Simulation summary

* C8H6BrNS2 [P21]: r²SCAN+rVV10 mh* along b 2.0 m0, m* of holes at 2° from the c-axis 38 m0
* BiLa₂Sb₄ [#115]: r²SCAN+rVV10 plasma frequency ωp 3.19 eV, root-mean-square Fermi velocity 5.72 ×10⁵ m/s, resistivity–mean free path product (ρλ) 31.0 ×10⁻¹⁶ Ω m², lowest plasma frequency ωp 1.33 eV, max. plasma freq. 3.79 eV, ρλ product along the best axis 22.5 ×10⁻¹⁶ Ω m²
* Ba₂Ge₃ [#44]: r²SCAN L* (CIELAB colour) 66, CIE 1976 a* coordinate 2, colour coordinate b* -6, chroma in the CIE L*a*b* colour space 7
* CsBiBeTe3 [P21/m]: r²SCAN+rVV10 Cs 5p orbital occupancy per atom 6.0, cesium 5p band centre (filled states only, valence band top at zero) -8.59 eV, Bi 6s orbital occupancy per atom 2.0, bismuth 6s band centre (filled states only, valence band top at zero) -10.25 eV, Bi 6p orbital occupancy per atom 2.5, Te 5s orbital occupancy per atom 1.7